Calculated properties

Crystal	Symmetry	Theory	Crystal density [g/cm³]	Formation energy with respect to competing phases [meV per atom]	Atomisation energy per atom [eV per atom]	Density of states at the Fermi level [per eV per atom]
PaNiP	P63/mmc, No. 194	DFT-r2SCAN	10.62	9	5.93	0.34